Calculated properties

Compound; Space group; Case; Functional; Remark; Result
B2 Zr1; P6/mmm, no. 191; Naᵢ migration; optB86b-vdW on r2SCAN geometries; "not checked against measurements; may not be converged with the cell's size"; transition-state solution energy of Na, highest saddle, vs. elemental bulk Na 12.13 eV
amorphous oxide with a metal composition of In:Ga:Zn = 1:3:6; -; "O atom (bonded to 1 Ga and 3 Zn; 2.83 Å from the defect) at an O vacancy (charge +2; the missing O was bonded to 1 Ga and 2 Zn; nearest metals Zn at 2.3 Å, Zn at 2.4 Å, Ga at 2.5 Å, Zn at 2.9 Å and Ga at 3.0 Å)"; HSE06 on r2SCAN geometries; "such values missed their lab check; a learned potential made the glass"; ¹⁷O quadrupole coupling C_Q (eQV_zz/h) -2.70 MHz
C1 Hf1; Fm3̄m, no. 225; Au_C; RPBE on r2SCAN geometries; not checked against measurements; heat of solution of gold (references: bulk Au, diamond-phase carbon) 4.30 eV
pristine copper (111) substrate; -; "C atom (in C5H4; bonded to H and 2 C, and to Cu of the surface; one of 4 alike) of the adsorbed product of the step C5H5* → C5H4* + H* (earlier: Cp is adsorbed alone), adsorbate coverage of 1.14 per nm²"; RPBE ΔSCF on r2SCAN+rVV10 geometries; "its lab check passed, but had no case like this; the product may have lower forms"; C 1s binding energy (referenced to the Fermi level, calibrated to one measured line) 283.63 eV
reaction Ru(acac)2(CO)2* → Ru(acac)2(CO)* + CO* on Al-terminated RuAl(100) precovered with 1.9 acac per nm²; -; 1.61 nm² cell, acac: acetylacetonate; r2SCAN+rVV10//rev-vdW-DF2; the same calculation in rev-vdW-DF2 missed its lab check on clean surfaces' barriers; ΔETS relative to the clean surface (gas-phase reference for both) -0.59 eV
pristine TiN (100) facet; -; "Si atom (in SiH3; bonded to 3 H, and to N of the surface) of the adsorbed product of the step Si2H6 → SiH3* + SiH3*, adsorbate coverage of 0.86 per nm²"; PBEsol ΔSCF on r2SCAN+rVV10 geometries; "its lab check passed, but had no case like this; the product may have lower forms"; Si 2p3/2 binding energy (referenced to the Fermi level, calibrated to one measured line) 101.62 eV
cubic GaP; -; Si_Ga–V_Ga, charge +1, spin 3/2, about Cs symmetry, nucleus: Si with 4 P at 2.26 to 2.29 Å, part of the defect, 5.97 Å from the atom with the most spin; r2SCAN on HSE06 geometries; the ground state is unsure; Voronoi atomic spin population ρ 0.016 electrons
zinc-blende GaAs; F4̄3m, no. 216; B_Ga–V_As, charge +1, Cs symmetry, atom: the defect's B, with 3 As as neighbours; r²SCAN; -; "largest eigenvalue of the on-site force-constant matrix (all other atoms held fixed) 14.2 eV/Å²; on-site force constant along the intermediate principal axis (all other atoms fixed) 14.0 eV/Å²; on-site force constant along the softest direction (all other atoms fixed) 5.15 eV/Å²"
In-doped wurtzite CdSe (P6₃mc) with In on 1.39% of the Cd sites (2.4×10²⁰ cm⁻³); -; regular array of uncharged dopant atoms, r2SCAN+rVV10-optimized cell of the undoped host, spin-orbit effects omitted; r²SCAN; not checked against measurements; "EF − EC (rigid-band approximation, undoped host at the same electron concentration) 0.813 eV; g(EF) of the undoped host in the rigid-band model at equal electron concentration 6.7e+20 per eV per cm³"
second intermediate (IM2) in Si-N bond cleavage by H₃PO₄(aq) in silicon nitride modeled as the cluster Si(NH₂)₃-NH₂; -; "4 further explicit waters, etchant at 1 mol/L, associative path; at this point: adduct"; B3LYP-D4/C-PCM; -; "Si-N bond distance (bond to the leaving group) 1.759 angstrom; Si–O distance to the incoming group 1.663 angstrom; angle between the newly formed bond and the leaving-group bond 115 °"
hexagonal GaN; -; Li_Ga–Sc_Ga, q = -1, S = 1/2, approximately C1 symmetry; HSE06; -; "total spin population on the Ga atoms -0.02 electrons; total spin population on the Li atoms 0.02 electrons; total spin population on the N atoms 0.99 electrons; total spin population on the Sc atoms 0.00 electrons"
hydroxylated monoclinic ZrO2(-111), with 4.5 bridging OH per nm²; -; "F atom (bonded to N; one of 3 alike) of intact adsorbed NF3, coverage 0.75 per nm²"; HSE06 ΔSCF on r2SCAN+rVV10 geometries; "not checked against measurements; at best metastable, as a reacted form is lower; less sure, as electrons probably drifted into a level that the hole pulls down"; ΔBE(F 1s) vs. F bonded to N in NF₃(g) -1.29 eV
gaseous NH2I; -; name: iodoamine; binary-encounter-Bethe (BEB) theory on G0W0 levels//ωB97X-D3(BJ); not checked against measurements; electron energy at the ionization cross section maximum 62 eV
the aqueous cleavage of the Si-O bond of SiH(OSiH3)2-OSiH3 (a cluster model of hydrogen silsesquioxane) by HF2⁻; -; 3 further explicit waters, etchant at 1 mol/L, an alternative to the lowest path found, associative path; ωB97M-V/C-PCM//B3LYP-D4; "this method missed its lab check; rough, as a constrained structure stands in for a saddle"; overall free-energy barrier ΔG‡ (25 °C, largest climb from the reactants or any earlier minimum) 62.4 kJ/mol
bare Si(111), with adatoms and rest atoms (2×2); -; "Cl atom (in ClMoO2; bonded to Mo) of reacted MoO2Cl2 (split into ClMoO2 (on Si) and Cl (on Si)), coverage 0.65 per nm²"; r2SCAN ΔSCF on r2SCAN+rVV10 geometries; "its lab check passed, but had no case like this; the real surface's full reconstruction is left out; other products may be lower"; Cl 2p3/2 core-level binding energy (CLBE, from the surface's pre-adsorption vacuum level, aligned to one measured peak) 203.46 eV
gas-phase ion-pair formation e⁻ + GaCl2(hmds) → GaCl(hmds)⁺ + Cl⁻ + e⁻; -; hmds: bis(trimethylsilyl)amido; ωB97M-V//ωB97X-D3(BJ); not checked against measurements; thermochemical onset at 0 K 7.20 eV